DFT results

[PBEsol] In3Ga2N5 (I-4m2, tetragonal): average volume per atom = 13.7 A^3/atom